DFT results

formula  case  theory  remark  thermochemical threshold energy at 0 K [eV]
gas-phase dissociative electron attachment e⁻ + MnCp(CO)2(OH2) → MnCp(CO)(OH2)⁻ (as loosely held pieces) + CO  -  PBE0-D3(BJ)//ωB97X-D3(BJ)  not checked against measurements; the double hybrid and the other functionals disagree  0.39
gas-phase ion-pair formation e⁻ + PdF(hfac) → Pd(hfac)⁺ + F⁻ + e⁻  hfac: hexafluoroacetylacetonato  r2SCAN-D4//ωB97X-D3(BJ)  not checked against measurements  8.65
gas-phase ion-pair formation e⁻ + SbCl2(OtBu) → SbCl2⁻ + OtBu⁺ (rearranged) + e⁻  -  B2GP-PLYP-D3(BJ)//ωB97X-D3(BJ)  not checked against measurements; a ground state's spin is unsure  7.20
hfac⁺ (rearranged) + Pd(OH) + 2 e⁻ dissociative-ionization channel of e⁻ + Pd(OH)(hfac) in the gas phase  hfac: hexafluoroacetylacetonato  r2SCAN-D4//ωB97X-D3(BJ)  not checked against measurements  13.45
the gas-phase dissociative ionization e⁻ + ScCl2(NEt2) → ScCl(NEt2)⁺ + Cl + 2 e⁻  -  B2GP-PLYP-D3(BJ)//ωB97X-D3(BJ)  not checked against measurements  11.05
gas-phase dissociative ionization e⁻ + Hf(NMe2)2(NEtMe) → Hf(NMe2)(NEtMe) + NMe2⁺ (rearranged) + 2 e⁻  -  PBE0-D3(BJ)//ωB97X-D3(BJ)  not checked against measurements  9.75
gas-phase dissociative electron attachment e⁻ + PdCpH → PdH⁻ + Cp  -  r2SCAN-D4//ωB97X-D3(BJ)  not checked against measurements  0.83
gas-phase ion-pair formation e⁻ + Te(NH2)(NHtBu) → Te(NH2)⁻ + NHtBu⁺ (rearranged) + e⁻  -  ωB97M-V//ωB97X-D3(BJ)  not checked against measurements  5.49